{"formula": "strontium magnesium tin germanide (Sr2Mg4Sn3Ge)", "sg": "P-4m2, #115", "xc": "r²SCAN", "ħω_p [eV]": 4.29, "root mean square (RMS) electron velocity on the Fermi surface [×10⁵ m/s]": 9.14, "resistivity–mean free path product (ρλ) [×10⁻¹⁶ Ω m²]": 28.4, "lowest plasma frequency ωp [eV]": 0.78, "maximum Drude plasma frequency [eV]": 5.22, "product of bulk resistivity and mean free path (ρ0λ) along the optimal axis [×10⁻¹⁶ Ω m²]": 19.4}
{"formula": "Ba-Au-In-Sn compound BaAuInSn2", "sg": "I4mm, #107", "xc": "r²SCAN", "ħω_p [eV]": 5.16, "root mean square (RMS) electron velocity on the Fermi surface [×10⁵ m/s]": 9.28, "resistivity–mean free path product (ρλ) [×10⁻¹⁶ Ω m²]": 18.1, "lowest plasma frequency ωp [eV]": 3.64, "maximum Drude plasma frequency [eV]": 5.77, "product of bulk resistivity and mean free path (ρ0λ) along the optimal axis [×10⁻¹⁶ Ω m²]": 14.8}
{"formula": "ScZr3Ru4", "sg": "Pmmm", "xc": "r²SCAN", "ħω_p [eV]": 5.02, "root mean square (RMS) electron velocity on the Fermi surface [×10⁵ m/s]": 8.05, "resistivity–mean free path product (ρλ) [×10⁻¹⁶ Ω m²]": 16.2, "lowest plasma frequency ωp [eV]": 4.57, "maximum Drude plasma frequency [eV]": 5.30, "product of bulk resistivity and mean free path (ρ0λ) along the optimal axis [×10⁻¹⁶ Ω m²]": 14.3}
{"formula": "Ba3AsI2", "sg": "C2/m, #12", "xc": "r2SCAN+rVV10", "ħω_p [eV]": 2.83, "root mean square (RMS) electron velocity on the Fermi surface [×10⁵ m/s]": 5.63, "resistivity–mean free path product (ρλ) [×10⁻¹⁶ Ω m²]": 35.5, "lowest plasma frequency ωp [eV]": 2.61, "maximum Drude plasma frequency [eV]": 2.98, "product of bulk resistivity and mean free path (ρ0λ) along the optimal axis [×10⁻¹⁶ Ω m²]": 32.1}
{"formula": "strontium rhodium nitride (Sr3RhN3)", "sg": "P63/m, #176", "xc": "r²SCAN", "ħω_p [eV]": 1.60, "root mean square (RMS) electron velocity on the Fermi surface [×10⁵ m/s]": 2.02, "resistivity–mean free path product (ρλ) [×10⁻¹⁶ Ω m²]": 43.8, "lowest plasma frequency ωp [eV]": 0.74, "maximum Drude plasma frequency [eV]": 2.57, "product of bulk resistivity and mean free path (ρ0λ) along the optimal axis [×10⁻¹⁶ Ω m²]": 17.7}
{"formula": "Ca-Zn-Sn compound CaZn4Sn3", "sg": "P4/mmm, #123", "xc": "r²SCAN", "ħω_p [eV]": 4.35, "root mean square (RMS) electron velocity on the Fermi surface [×10⁵ m/s]": 7.47, "resistivity–mean free path product (ρλ) [×10⁻¹⁶ Ω m²]": 20.6, "lowest plasma frequency ωp [eV]": 3.48, "maximum Drude plasma frequency [eV]": 4.73, "product of bulk resistivity and mean free path (ρ0λ) along the optimal axis [×10⁻¹⁶ Ω m²]": 18.3}
{"formula": "Y-Hf-Ru compound Y3HfRu4", "sg": "P4/mmm, #123", "xc": "r²SCAN", "ħω_p [eV]": 5.81, "root mean square (RMS) electron velocity on the Fermi surface [×10⁵ m/s]": 6.91, "resistivity–mean free path product (ρλ) [×10⁻¹⁶ Ω m²]": 10.4, "lowest plasma frequency ωp [eV]": 5.08, "maximum Drude plasma frequency [eV]": 6.15, "product of bulk resistivity and mean free path (ρ0λ) along the optimal axis [×10⁻¹⁶ Ω m²]": 9.40}
{"formula": "lanthanum gold hydride (LaAuH)", "sg": "P4/nmm, #129", "xc": "r²SCAN", "ħω_p [eV]": 3.86, "root mean square (RMS) electron velocity on the Fermi surface [×10⁵ m/s]": 4.57, "resistivity–mean free path product (ρλ) [×10⁻¹⁶ Ω m²]": 16.6, "lowest plasma frequency ωp [eV]": 3.85, "maximum Drude plasma frequency [eV]": 3.86, "product of bulk resistivity and mean free path (ρ0λ) along the optimal axis [×10⁻¹⁶ Ω m²]": 15.8}
{"formula": "manganese cobalt platinum nitride (Mn2CoPtN)", "sg": "P4/mmm, #123", "xc": "r²SCAN", "ħω_p [eV]": 2.30, "root mean square (RMS) electron velocity on the Fermi surface [×10⁵ m/s]": 2.51, "resistivity–mean free path product (ρλ) [×10⁻¹⁶ Ω m²]": 25.7, "lowest plasma frequency ωp [eV]": 2.20, "maximum Drude plasma frequency [eV]": 2.50, "product of bulk resistivity and mean free path (ρ0λ) along the optimal axis [×10⁻¹⁶ Ω m²]": 21.1}
{"formula": "Sc-Nb-Ga compound ScNb2Ga4", "sg": "I4/mmm, #139", "xc": "r²SCAN", "ħω_p [eV]": 3.53, "root mean square (RMS) electron velocity on the Fermi surface [×10⁵ m/s]": 4.99, "resistivity–mean free path product (ρλ) [×10⁻¹⁶ Ω m²]": 20.4, "lowest plasma frequency ωp [eV]": 3.45, "maximum Drude plasma frequency [eV]": 3.69, "product of bulk resistivity and mean free path (ρ0λ) along the optimal axis [×10⁻¹⁶ Ω m²]": 20.4}
{"formula": "Ca-Ni-Rh compound Ca2Ni2Rh", "sg": "Immm, #71", "xc": "r²SCAN", "ħω_p [eV]": 3.45, "root mean square (RMS) electron velocity on the Fermi surface [×10⁵ m/s]": 4.58, "resistivity–mean free path product (ρλ) [×10⁻¹⁶ Ω m²]": 21.0, "lowest plasma frequency ωp [eV]": 1.61, "maximum Drude plasma frequency [eV]": 4.30, "product of bulk resistivity and mean free path (ρ0λ) along the optimal axis [×10⁻¹⁶ Ω m²]": 14.6}
{"formula": "lead osmium oxide (Pb2OsO5)", "sg": "Immm, #71", "xc": "r²SCAN", "ħω_p [eV]": 2.35, "root mean square (RMS) electron velocity on the Fermi surface [×10⁵ m/s]": 2.77, "resistivity–mean free path product (ρλ) [×10⁻¹⁶ Ω m²]": 27.3, "lowest plasma frequency ωp [eV]": 1.31, "maximum Drude plasma frequency [eV]": 2.80, "product of bulk resistivity and mean free path (ρ0λ) along the optimal axis [×10⁻¹⁶ Ω m²]": 19.3}
{"formula": "Sc-Ag-Sn compound Sc2AgSn", "sg": "P4/mmm, #123", "xc": "r²SCAN", "ħω_p [eV]": 3.51, "root mean square (RMS) electron velocity on the Fermi surface [×10⁵ m/s]": 3.91, "resistivity–mean free path product (ρλ) [×10⁻¹⁶ Ω m²]": 18.2, "lowest plasma frequency ωp [eV]": 3.33, "maximum Drude plasma frequency [eV]": 3.59, "product of bulk resistivity and mean free path (ρ0λ) along the optimal axis [×10⁻¹⁶ Ω m²]": 17.3}
{"formula": "Ni3Zn2Al", "sg": "P4/mmm", "xc": "r²SCAN", "ħω_p [eV]": 5.73, "root mean square (RMS) electron velocity on the Fermi surface [×10⁵ m/s]": 5.71, "resistivity–mean free path product (ρλ) [×10⁻¹⁶ Ω m²]": 9.86, "lowest plasma frequency ωp [eV]": 4.85, "maximum Drude plasma frequency [eV]": 7.16, "product of bulk resistivity and mean free path (ρ0λ) along the optimal axis [×10⁻¹⁶ Ω m²]": 7.93}
{"formula": "Sc-Ru-Zn compound Sc3RuZn2", "sg": "Cmmm, #65", "xc": "r²SCAN", "ħω_p [eV]": 3.51, "root mean square (RMS) electron velocity on the Fermi surface [×10⁵ m/s]": 4.47, "resistivity–mean free path product (ρλ) [×10⁻¹⁶ Ω m²]": 19.2, "lowest plasma frequency ωp [eV]": 2.51, "maximum Drude plasma frequency [eV]": 4.32, "product of bulk resistivity and mean free path (ρ0λ) along the optimal axis [×10⁻¹⁶ Ω m²]": 13.8}
{"formula": "palladium gold antimonide (Pd6Au2Sb)", "sg": "C2/m, #12", "xc": "r²SCAN", "ħω_p [eV]": 3.91, "root mean square (RMS) electron velocity on the Fermi surface [×10⁵ m/s]": 4.19, "resistivity–mean free path product (ρλ) [×10⁻¹⁶ Ω m²]": 15.1, "lowest plasma frequency ωp [eV]": 3.61, "maximum Drude plasma frequency [eV]": 4.27, "product of bulk resistivity and mean free path (ρ0λ) along the optimal axis [×10⁻¹⁶ Ω m²]": 13.2}